DFT results

Within HSE06+SOC, hole-type charge carriers in Hg2Cd2ZnTe5 (space group No. 119) is found to have a Seebeck coefficient α for a doping density of 1e+18/cm³ at 900 K of 234 uV/K, a Seebeck coefficient α for a doping density of 1e+19/cm³ at 900 K of 388 uV/K, a Seebeck coefficient α for a doping density of 1e+20/cm³ at 900 K of 208 uV/K and a Seebeck coefficient α for a doping density of 1e+21/cm³ at 900 K of 76 uV/K.
kukharenkoite Ba2Ce(CO3)3F was studied in r2SCAN+U, where its mean phonon frequency ⟨ω⟩ for Ba atoms equals 101 1/cm, its mean phonon frequency ⟨ω⟩ for Ce atoms equals 131 1/cm, its mean phonon frequency ⟨ω⟩ for C atoms equals 1008 1/cm, its mean phonon frequency ⟨ω⟩ for O atoms equals 489 1/cm and its mean phonon frequency ⟨ω⟩ for F atoms equals 218 1/cm.
Y2GeTe4 (space group No. 12) was studied in r2SCAN and r2SCAN+rVV10, where its electronic dielectric constant equals 12.2, its ionic dielectric constant ε_ion equals 33.8, its index of refraction (n) equals 3.49, its linear birefringence equals 0.355, its reflectance in the transparent region below the gap equals 0.308 and its αel equals 42.9 Å³ per formula unit.
Within r2SCAN+rVV10 and r2SCAN, As2Se3 (space group No. 2) is found to have a wavenumber ν̃ of the most intense IR line of 221 1/cm, an IIR of the strongest band of 177 km/mol, a total integrated IR intensity of 450 km/mol and an ωLO,max of 277 1/cm.
LuY7O12 (space group No. 24) was studied in r²SCAN, where its one-dimensional rms displacement of Lu atoms at 298 K equals 0.061 angstrom, its one-dimensional rms displacement of Y atoms at 298 K equals 0.063 angstrom and its one-dimensional rms displacement of O atoms at 298 K equals 0.074 angstrom.
Within r²SCAN, PdPt2Sn4 (space group No. 166) is found to have an ωp (E ∥ a) of 6.9 eV and a ħω_p,c of 4.4 eV.
CsNp(PO4)2 (space group No. 147) was studied in r²SCAN (remark: without LO-TO splitting), where its highest-frequency Γ mode without LO–TO splitting equals 1254 1/cm.
Within r²SCAN, Ba4Cu3ScO9 (space group No. 223) (T/K = 600) is found to have a third-order anharmonic force in classically sampled thermal configurations as a percent of the harmonic force of 25, a % of heat-carrying phonon scattering from 4ph processes of 8 and a coherence contribution to lattice thermal conductivity in percent of 22.